Calculated properties

formula	theory	remark	r(C···H) of the scissile bond in the transition structure [angstrom]	forming H-O bond distance at the TS [angstrom]	TS imaginary mode frequency with a frozen slab (absolute value) [cm-1]	total net Bader charge of the adsorbed species in the TS geometry [e]	ΔE_ZPE‡ for the forward reaction [eV]
the reaction CHCCHCCCHCHO* + O* → CHCCHCCCHCO* + OH* on Ru(10-11)	rev-vdW-DF2	a lower path, on which other bonds change too, may exist; the barrier may be far too high, as the path may not begin at the reactant's lowest pose	1.54	1.37	1615	-2.27	-0.16